DFT results

With r²SCAN+rVV10, we obtain for non-crystalline Hf$_{0.71}$Al$_{0.19}$Zr$_{0.1}$O$_{1.91}$ (remark: a learned potential made the glass) a mass density of 8.081 g cm⁻³, a Young's modulus of 150 GPa, an average cation coordination of 6.13, a mean bond distance of 2.066 angstrom and a per-atom formation energy of -3.63 eV/atom.